DFT results

BaCrO4 (space group I41/a), (213) surface, no spin by r²SCAN => γ_surf 0.44 J m-2
Ag₄Sn₃Se₈(100) surface (space group P4₁32) by r²SCAN+rVV10 => γ_surf 0.44 J m-2
SrMg₆Al₂(0001) surface (space group R3̄m) by r²SCAN+rVV10 => γ_surf 0.80 J m-2
TlCu7Ga8O16 (space group P1), (110) surface by r²SCAN (remark: may be polar) => γ_surf 0.78 J m-2
double perovskite Sr₂CaUO₆(113̄) surface by r²SCAN => γ_surf 1.14 J m-2
ThRu₃Si₂(202̄1) surface (space group P6/mmm) by r²SCAN+rVV10 => γ_surf 2.20 J m-2
ZrMoN2 (space group Pnma), (110) surface by r²SCAN => γ_surf 2.15 J m-2
Ta₅Mo(110) surface (space group P4/mmm) by r²SCAN => γ_surf 2.63 J m-2
La3PbO (space group Pm-3m), (110) surface by r²SCAN+rVV10 => γ_surf 1.17 J m-2
Co2TiSn (space group P4/mmm), (110) surface by r²SCAN => γ_surf 1.34 J m-2
W₅Ge₃(321) surface (space group I4/mcm) by r²SCAN => γ_surf 1.70 J m-2
Pd₁₃Ge₂(212) surface (space group P1̄) by RPBE => γ_surf 0.99 J m-2
GeSeS(101) surface (space group I2₁2₁2₁) by r²SCAN+rVV10 => γ_surf 0.58 J m-2
germanium ditelluride(011̄2) surface (space group P3̄m1) by r²SCAN+rVV10 => γ_surf 0.34 J m-2
W₅Pt₃(311) surface (space group Cmmm) by r²SCAN => γ_surf 3.10 J m-2
Cs₄Cu₃F₁₀(101̄) surface (space group C2/m) by r²SCAN+U+rVV10 => γ_surf 0.37 J m-2
CaAu₂In(110) surface (space group Fm3̄m) by r²SCAN+rVV10 => γ_surf 0.89 J m-2
FeNb₃Se₆(0001) surface (space group P6₃22) by r²SCAN => γ_surf 0.49 J m-2
Pt₂In₃(112̄0) surface (space group P3̄m1) by r²SCAN+rVV10 => γ_surf 1.20 J m-2
FeGa₇Al₂₄N₃₂(101̄) surface (space group Cm) by r²SCAN (remark: may be polar) => γ_surf 3.09 J m-2
stannite-type CuZn₂InSe₄(102) surface by r²SCAN => γ_surf 0.44 J m-2
Tc₂Fe₃Al₄(0001) surface (space group P3̄m1) by r²SCAN => γ_surf 2.01 J m-2
La₂Si₃O₉(101̄) surface (space group C2/c) by r²SCAN => γ_surf 0.60 J m-2
Ag₄In₃(AsSe₆O₂₄)(SeO₄)₂(421̄) surface (space group C2/m) by r²SCAN => γ_surf 0.36 J m-2
barium tetratitanate(001) surface (space group Pmmn) by r²SCAN+rVV10 => γ_surf 0.78 J m-2
Cs3FeO3 (space group P21/c), (010) surface by r²SCAN => γ_surf 0.28 J m-2
half-Heusler MgNiSb(111) surface (space group F4̄3m), treated as non-magnetic by r²SCAN => γ_surf 1.09 J m-2
W₃₁Ag(211) surface (space group Fm3̄m) by r²SCAN => γ_surf 3.62 J m-2
ScHf (space group P-6m2), (21-30) surface by r²SCAN => γ_surf 1.70 J m-2
Ba₈Ca₈CrMo₇F₅₆(010) surface (space group P1) by r²SCAN+U => γ_surf 0.57 J m-2
GdPdCu₄(311) surface (space group F4̄3m) by r²SCAN => γ_surf 1.52 J m-2
cubic lithium antimonide(111) surface by r²SCAN+rVV10 => γ_surf 0.58 J m-2